Calculated properties

## NbWS2Se2 (space group Cm)
optB88-vdW results
volume: 20.5 Å³/atom

## Nb8C5N (space group Cmmm)
LDA results
volume: 12.1 Å³/atom